DFT results

| Compound | Space group | Case | Method | Remark | Hole eff. mass (directional harmonic avg.) [m_e] |
|---|---|---|---|---|---|
| cubic mercuric sulfate | F-43m | - | DFT (LDA) | doubtful | 6.409 |
| YSc2AlN4 | P2/m | - | DFT-PBE | doubtful: the gap is so narrow that the bands may be inverted | 0.307 |
| tetragonal CdAlGaTe4 | I-4 | - | DFT-PBE | - | 0.312 |
| tetragonal LaBiGa2O6 | P4/mmm | under 9 GPa | DFT-PBE | doubtful | 1.264 |
| cubic AlGa3N4 | P-43m | - | DFT (LDA) | - | 0.480 |
| LuYAl2O6 | Fm-3m | - | rSCAN | - | 0.750 |
| orthorhombic SnPbO2 | Cmc21 | - | DFT (LDA) | - | 1.295 |
| orthorhombic Ba3Zr2SnO9 | Cmmm | - | DFT-PBEsol | doubtful | 1.152 |
| PdBr2 | C2/c | +2.4% shear strain between [001] and [010] | DFT (LDA) | doubtful: the gap is so narrow that the bands may be inverted | 1.109 |
| tetragonal CdPbO2 | P4mm | - | vdW-DF-C09 | doubtful | 0.512 |
| trigonal Cd6SeSTe4 | P3 | +2.4% strain along [1-100], no Poisson relaxation | DFT-PBE | - | 0.154 |
| orthorhombic LiGe2N3 | Cmc21 | at the lattice parameters of LiSi2N3 | SCAN | - | 0.688 |